near-interface V_O, SiO₂ on Si-strained Si₀.₅Ge₀.₅(001) (5.7 Å into the amorphous SiO2 from interface 1, total charge 0, reaction: Si-Si + HF → Si-F + H-Si) was studied in DFT-r2SCAN (remark: one path at one site in one model; the reactants have a lower arrangement; not checked against measurements), where its energy barrier from the initial state to the transition state equals 1.22 eV and its reaction energy equals -2.54 eV. Within DFT-r2SCAN, a near-interface Ge dangling bond with two O and one Ge back-bonds at GeO₂ on Ge(001) (model 2) (1.1 Å into the amorphous GeO2 from interface 1, total charge 0, reaction: Ge-H + H′2 → Ge-H′ + HH′) (remark: one path at one site in one model; not checked against measurements) is found to have an energy barrier from the initial state to the transition state of 2.72 eV, an activation energy of the reverse reaction of 2.25 eV and a reaction energy of 0.47 eV. Within DFT-r2SCAN, missing O atom near the interface of a SiO₂ film on Si(001) (5.9 Å into the amorphous SiO2 from interface 1, total charge 0, reaction: Si-Si + a free H atom → Si• + H-Si, or a bridge of H) (remark: one path at one site in one model; the climb out of an intermediate well exceeds this barrier; more than one step, with one saddle converged; not checked against measurements) is found to have an energy barrier from the initial state to the transition state of 0.17 eV.